Computed values

fluorine-covered α-cristobalite SiO₂(101) at 4.9 F atoms/nm², etch step (*O)SiF3 + HF(g) + HF(g) → *OH + HF(g) + SiF4(g) (HF breaking the last Si-O back bond, with a second HF as the proton's relay; once the site has reacted with 2 HF), 1.63 nm² cell by HSE06-D3(BJ)//r2SCAN+rVV10 => calculated gap of the thin slab with its surface states (before the step) 8.10 eV, highest occupied level of the slab (before the step, relative to vacuum) -10.12 eV, lowest unoccupied level of the slab (before the step, relative to vacuum) -2.02 eV, calculated gap of the thin slab with its surface states (at the transition state) 8.06 eV, calculated gap of the thin slab with its surface states (after the step, with any gaseous product gone) 8.00 eV, highest occupied level of the slab (after the step, with any gaseous product gone, relative to vacuum) -10.08 eV
silicon (100) surface in the 2×1 reconstruction with one chlorine atom at each end of every dimer, etch step (*Si)2(*SiCl)SiCl → the surface without it + SiCl2(g) (SiCl2 leaving, with its neighbour's Cl; biaxially strained by -2%), 1.14 nm² cell by HSE06-D3(BJ)//r2SCAN+rVV10 (remark: its k-points omit Γ, so the gap may be too wide) => calculated gap of the thin slab with its surface states (before the step) 1.89 eV, highest occupied level of the slab (before the step, relative to vacuum) -6.31 eV, lowest unoccupied level of the slab (before the step, relative to vacuum) -4.42 eV
amorphous Si₃N₄ surface bearing 4.3 fluorine atoms and 4.3 NH groups per square nanometer, etch step (*N)SiF3 + F2(g) → *NF + SiF4(g) (F2 breaking the last Si-N back bond; once the site has reacted with 2 HF), at the Si that starts bonded to F at 1.57, F at 1.58, F at 1.58 and N at 1.67 Å, whose 1.67 Å bond breaks, 1.16 nm² cell by HSE06-D3(BJ)//r2SCAN+rVV10 (remark: one patch of a glass that a learned potential made; one site of one small amorphous model; the surface is metastable, as it has a lower form) => calculated gap of the thin slab with its surface states (before the step) 5.09 eV, highest occupied level of the slab (before the step, relative to vacuum) -6.86 eV, lowest unoccupied level of the slab (before the step, relative to vacuum) -1.77 eV